{"formula": "c-In2O3", "case": "Ni-on-In substitution, charge -1, spin 1, on the In site with 6 O at a mean 2.18 Å, about S6 symmetry, nucleus: In with 6 O at 2.17 to 2.19 Å, 5.08 Å from the atom with the most spin, mean of 6 alike", "xc": "PBEsol on HSE06 geometries", "quadrupole coupling eQVzz/h of ¹¹⁵In [MHz]": 146, "net spin on the atom (in its Voronoi cell) [electrons]": -0.001}